Simulation summary

Calculations on MgHfAgB3 [P-3m1] with phonons alone in r²SCAN, at 300 K yield a r2SCAN electron mean free path at 300 K of 24.2 nm.

With a fit to the RPA's screening (on r²SCAN's bands), we obtain for LiNbO2 [P6_3/mmc] a range-separation parameter of 1.43 Å⁻¹.

Calculations on LiScSe2 [I4_1/amd] (spin polarization neglected) with DFT-r2SCAN yield an enthalpy of formation of -1.80 eV/atom.

Calculations on the (10-11) surface of SrNiH3 [P63/mmc] (no spin) with DFT-r2SCAN (remark: perhaps lowered by a distortion) yield a specific surface energy of 0.76 J/m².

With DFT-r2SCAN, we obtain for HfZr3Mn4Fe16 [P-43m] a magnetization M of 1.99 μ_B/atom.

Calculations on SnGe3O8 [Immm] with DFT-r2SCAN yield a B_0 of 234 GPa.

With DFT-r2SCAN, we obtain for the (010) surface of ZnInON [Pca21] an ionization potential (IP) of 5.73 eV.

With HSE06+D3, we obtain for InTe [P6_3/mmc] a magnetization M of 0.00 μ_B/atom.

With DFT-r2SCAN, we obtain for a (11-20)-oriented surface of NaTa3Ir3CuSn2Sb2 [R3m] a specific surface energy of 1.80 J/m².

Calculations on AgScSi2O6 [C2/c] (temperature: 300) with Boltzmann equation in r²SCAN yield a Tr(κ_L)/3 at 300 K from DFT (r2SCAN) and the Boltzmann transport equation of 3.29 W/m-K, a lattice contribution to the thermal conductivity along the least conducting axis at 300 K, calculated by solving the BTE with the r²SCAN functional of 2.53 W/m-K, a max/min LTC anisotropy at 300 K (DFT-r2SCAN + BTE) of 1.84, a mean relative phonon linewidth at 300 K (r2SCAN) of 2.1 % and a proportion of κ_L due to wave-like phonon tunnelling at 300 K (Boltzmann equation, r2SCAN) of 15.08 %.

With DFT-r2SCAN, we obtain for Li2I3 [C2/m] a high-frequency dielectric constant of 4.49.

With r²SCAN+rVV10, we obtain for the (111) surface of GeTe3 [P4/mmm] (remark: perhaps lowered by a distortion) a specific surface energy of 0.31 J/m².